Computed values

1. BaNdGaO₄ [P2₁2₁2₁, orthorhombic]: r²SCAN electrons per atom (filled shells, Ba 5p) 5.9, band centre from the valence band top (filled shells, Ba 5p) -10.49 eV, electrons per atom (filled shells, Nd 5d) 1.2, band centre from the valence band top (filled shells, Nd 5d) -2.12 eV, electrons per atom (filled shells, Ga 4s) 0.5, band centre from the valence band top (filled shells, Ga 4s) -5.10 eV
2. Ti₃IrAl₂C [Fd3̄m, cubic]: r²SCAN electrons per atom (filled shells, Ti 3d) 2.8, band centre from the Fermi level (filled shells, Ti 3d) -1.90 eV, electrons per atom (filled shells, Ir 5d) 8.1, band centre from the Fermi level (filled shells, Ir 5d) -3.36 eV, electrons per atom (filled shells, Al 3p) 2.4, band centre from the Fermi level (filled shells, Al 3p) -3.31 eV
3. NASICON-type MgTi₄(PO₄)₆: r²SCAN electrons per atom (filled shells, Ti 3d) 1.9, band centre from the valence band top (filled shells, Ti 3d) -4.03 eV, electrons per atom (filled shells, P 3p) 1.0, band centre from the valence band top (filled shells, P 3p) -5.32 eV, electrons per atom (filled shells, O 2p) 5.0, band centre from the valence band top (filled shells, O 2p) -3.05 eV
4. BeMnPaO₅ [C2/c, monoclinic]: r2SCAN+U electrons per atom (filled shells, Mn 3d) 4.9, band centre from the valence band top (filled shells, Mn 3d) -3.23 eV, electrons per atom (filled shells, Pa 6d) 1.5, band centre from the valence band top (filled shells, Pa 6d) -3.67 eV, electrons per atom (filled shells, Pa 5f) 1.4, band centre from the valence band top (filled shells, Pa 5f) -2.04 eV
5. Sc₂Cu₃Ga [Fmmm, orthorhombic]: r²SCAN electrons per atom (filled shells, Sc 3d) 1.9, band centre from the Fermi level (filled shells, Sc 3d) -1.95 eV, electrons per atom (filled shells, Cu 3d) 9.7, band centre from the Fermi level (filled shells, Cu 3d) -3.16 eV, electrons per atom (filled shells, Ga 4s) 1.3, band centre from the Fermi level (filled shells, Ga 4s) -6.63 eV
6. LiTl₄Pa₃Se₈ [R3̄m, rhombohedral]: r2SCAN+rVV10 electrons per atom (filled shells, Tl 6s) 1.9, band centre from the Fermi level (filled shells, Tl 6s) -5.76 eV, electrons per atom (filled shells, Tl 6p) 0.9, electrons per atom (filled shells, Pa 6d) 2.4, electrons per atom (filled shells, Pa 5f) 1.8, band centre from the Fermi level (filled shells, Pa 5f) -1.09 eV
7. BaPd4Sn2 [I4/mcm]: r²SCAN electrons per atom (filled shells, Sn 5p) 2.8, band centre from the Fermi level (filled shells, Sn 5p) -3.12 eV
8. V₅Ga [Cmmm, orthorhombic]: r²SCAN electrons per atom (filled shells, V 3d) 3.9, band centre from the Fermi level (filled shells, V 3d) -1.64 eV, electrons per atom (filled shells, Ga 4s) 1.2, band centre from the Fermi level (filled shells, Ga 4s) -7.14 eV, electrons per atom (filled shells, Ga 4p) 2.7, band centre from the Fermi level (filled shells, Ga 4p) -2.94 eV
9. LaYScMg [F4̄3m, cubic]: r²SCAN electrons per atom (filled shells, La 5d) 2.9, band centre from the Fermi level (filled shells, La 5d) -1.20 eV, electrons per atom (filled shells, La 4f) 0.1, band centre from the Fermi level (filled shells, La 4f) -0.55 eV, electrons per atom (filled shells, Y 4d) 2.2, band centre from the Fermi level (filled shells, Y 4d) -0.98 eV
10. AuAl [Pnma]: r²SCAN electrons per atom (filled shells, Au 5d) 9.6, band centre from the Fermi level (filled shells, Au 5d) -5.95 eV, electrons per atom (filled shells, Al 3p) 2.3, band centre from the Fermi level (filled shells, Al 3p) -4.44 eV
11. Ba2YCr2F11 [P32]: r2SCAN+U electrons per atom (filled shells, F 2p) 5.6, band centre from the valence band top (filled shells, F 2p) -5.32 eV
12. tetragonal zircon BiVO4 [I41/amd]: r²SCAN electrons per atom (filled shells, Bi 6s) 1.8, band centre from the valence band top (filled shells, Bi 6s) -7.70 eV, electrons per atom (filled shells, Bi 6p) 1.1, band centre from the valence band top (filled shells, Bi 6p) -4.16 eV, electrons per atom (filled shells, V 3d) 2.9, band centre from the valence band top (filled shells, V 3d) -3.35 eV
13. TiInBi [Fddd, orthorhombic]: r²SCAN electrons per atom (filled shells, Ti 3d) 3.0, band centre from the Fermi level (filled shells, Ti 3d) -1.35 eV, electrons per atom (filled shells, In 5s) 1.3, band centre from the Fermi level (filled shells, In 5s) -5.19 eV, electrons per atom (filled shells, In 5p) 2.0, band centre from the Fermi level (filled shells, In 5p) -2.73 eV
14. BaGa₄O₇ [Pmn2₁, orthorhombic]: r²SCAN electrons per atom (filled shells, O 2p) 5.0, band centre from the valence band top (filled shells, O 2p) -1.86 eV
15. Sc2CuAg3 [P4mm]: r²SCAN electrons per atom (filled shells, Sc 3d) 1.9, band centre from the Fermi level (filled shells, Sc 3d) -1.97 eV, electrons per atom (filled shells, Cu 3d) 9.7, band centre from the Fermi level (filled shells, Cu 3d) -3.02 eV, electrons per atom (filled shells, Ag 4d) 9.8, band centre from the Fermi level (filled shells, Ag 4d) -5.33 eV
16. YSc₂AgN [P4/mmm, tetragonal]: r²SCAN electrons per atom (filled shells, N 2p) 4.2, band centre from the Fermi level (filled shells, N 2p) -4.13 eV